At the r2SCAN with independent particles and HSE06's gap, at long wavelengths level, CuP2 (space group P21/c) shows a static birefringence Δn (IPA) of 0.125 and a zero-frequency IPA refractive index n(0) of 3.63.

Experimentally, Si3N4 (amorphous) has a refractive index of 2.06 (at 436 nm). At the r2SCAN with independent particles and HSE06's gap, at long wavelengths level, γ-Si3N4 (space group Fd-3m, No. 227) shows a static birefringence Δn (IPA) of 0.000 and a zero-frequency IPA refractive index n(0) of 2.15.

At the r2SCAN with independent particles and HSE06's gap, at long wavelengths level, YAlGeO5 (space group Pbam, No. 55) shows a static birefringence Δn (IPA) of 0.022.

According to r2SCAN with independent particles and HSE06's gap, at long wavelengths, Sr2AlSbO6 (space group Fm-3m) has a static birefringence Δn (IPA) of 0.000 and a zero-frequency IPA refractive index n(0) of 1.86.

At the r2SCAN with independent particles and HSE06's gap, at long wavelengths level, NaInO2 (space group R-3m, No. 166) shows a static birefringence Δn (IPA) of 0.071 and a zero-frequency IPA refractive index n(0) of 1.85.

At the r2SCAN with independent particles and HSE06's gap, at long wavelengths level, Hg2CdTe3 (space group Cc, No. 9) shows a static birefringence Δn (IPA) of 0.010 and a zero-frequency IPA refractive index n(0) of 3.22.

At the r2SCAN with independent particles and HSE06's gap, at long wavelengths level, M-fergusonite LuNbO4 shows a static birefringence Δn (IPA) of 0.119 and a zero-frequency IPA refractive index n(0) of 2.13.

At the r2SCAN+U with independent particles and r2SCAN+U's gap, at long wavelengths level, murdochite-type Ni6MnO8 shows a static birefringence Δn (IPA) of 0.006 and a zero-frequency IPA refractive index n(0) of 2.35.